Simulation summary

[DFT-r2SCAN] Ti4Co7Ni (P2/m), at a pressure of 5 GPa: DOS within ~0.4 eV of E_F = 1.271 states/eV per atom
[DFT-PBEsol] Ba2Sc2AsP (Imma): DOS within ~0.4 eV of E_F = 1.060 states/eV per atom